First-principles data

r²SCAN with HSE06 band edges gives a C-for-O substitution (C(O)) in monoclinic Sr2SiO4 (on the 4e position, fractional coordinates 0.35, 0.23, 0.82) (remark: further charges may be stable) an E_ZPL (hole capture, initial charge -1) of 3.57 eV, a Franck–Condon shift for hole capture at charge -1 of 1.03 eV, an avg. phonon energy (h⁺ capture at q = -1) of 63 meV, a lower bound on the Huang–Rhys factor S for hole capture in charge state -1 of 16.3, a ΔE_b (classical, nonradiative hole capture, q = -1) of 1.55 eV and an emission maximum assuming radiative hole capture by a center of charge -1 of 2.53 eV.
r²SCAN+rVV10 gives the (13-3) facet of CdHg2S3 (No. 9) (CdHg2S3 termination above CdHg2S3, from the bulk band edges) an IP of 6.0 eV.
r²SCAN with HSE06 band edges predicts that a Ge-site vacancy (V(Ge)) in MgGe2O5 (No. 2) (Wyckoff position 2i (0.31, 0.68, 0.76)) (remark: further charges may be stable) has a (+/2+) CTL above the VBM of 1.54 eV, a (+/2+) CTL below the CBM of 3.12 eV, a (0/+) CTL above the VBM of 1.68 eV, a (0/+) CTL below the CBM of 2.99 eV, a (3−/0) CTL above the VBM of 2.47 eV and a (3−/0) CTL below the CBM of 2.19 eV.
r²SCAN+rVV10 with HSE06 band edges predicts that a native Bi interstitial (Bi(i)) in BiCa2F (No. 14) (under the most favorable growth conditions for the defect) has an energy of defect formation with the Fermi level at the gap centre of 1.90 eV.
r²SCAN+rVV10 with HSE06 band edges gives Sn on Bi's site in Ba2BiInSe5 (Cmc21) (in the growth that favours it most) a defect formation energy of the +1 charge state for E_F at the valence band edge of -0.57 eV, a defect formation energy of the 0 charge state for E_F at the valence band edge of 0.37 eV and a defect formation energy of the -1 charge state for E_F at the valence band edge of 1.35 eV.
r²SCAN+rVV10 with HSE06 band edges gives an I-for-Te substitution (I(Te)) in wurtzite MgTe (No. 186) (under the most favorable growth conditions for the defect) (remark: further charges may be stable) a defect formation energy of the +1 charge state for E_F at the valence band edge of -1.51 eV, a defect formation energy of the 0 charge state for E_F at the valence band edge of 1.81 eV and a defect formation energy of the -1 charge state for E_F at the valence band edge of 4.99 eV.
r2SCAN meta-GGA gives the (100) facet of AgB3O5 (No. 33) (O termination above O and B) an outward relaxation of surface O atoms relative to the slab center of 0.02 angstrom.
r2SCAN meta-GGA gives the (001) facet of La10S19 (No. 86) (2 S termination above S) a mean of the two principal surface stresses (tension positive) of 2.4 N/m.